* ScCuPb [P6̄2m], -1.6% (101̄0) biaxial strain: PET-MAD-S 1.6 (machine-learned potential) energy difference ΔE with respect to the unstrained lattice 4.693 meV per atom, mean in-plane normal stress in the tension-positive convention -2.253 GPa